Computed values

At the r2SCAN meta-GGA level, Ti3Ge [#221] shows a bulk elastic modulus of 132 GPa.

At the r2SCAN meta-GGA level, MnFe5RhPt [#99] shows a bulk elastic modulus of 185 GPa.

At the r2SCAN+rVV10 level, In2ClF [#26] shows a bulk elastic modulus of 15 GPa.

According to r2SCAN meta-GGA, PbMg2O4 [P4122] has a bulk elastic modulus of 131 GPa.

At the DFT-LDA level, Nb2CS MAX phase shows a bulk elastic modulus of 226 GPa.

According to DFT (PBEsol), Ba4PbTi3O12 [#6] has a bulk elastic modulus of 126 GPa.

According to r2SCAN meta-GGA, W2Be [I4/mcm] has a bulk elastic modulus of 281 GPa.

According to r2SCAN meta-GGA, ditantalum silicide (Ta2Si) [#140] has a bulk elastic modulus of 229 GPa.

According to r2SCAN meta-GGA, HfTa5Ni6Al6 [#8] has a bulk elastic modulus of 192 GPa.

According to r2SCAN meta-GGA, BeGa2SiAs4 [#121] has a bulk elastic modulus of 78 GPa.

At the r2SCAN meta-GGA level, Fe8Co7B2 [#127] shows a bulk elastic modulus of 199 GPa.

At the r2SCAN meta-GGA level, LaY2BiTa2O12 [C2/c] shows a bulk elastic modulus of 142 GPa.

According to r2SCAN meta-GGA, Ca2PbTiO6 [#14] has a bulk elastic modulus of 158 GPa.

According to r2SCAN meta-GGA, Cd2In3Sn3O12 [R3] has a bulk elastic modulus of 159 GPa.

According to r2SCAN meta-GGA, Ta2V4O9 [P-3c1] has a bulk elastic modulus of 181 GPa.

According to r2SCAN meta-GGA, LiHf3Re2 [P4/nmm] has a bulk elastic modulus of 160 GPa.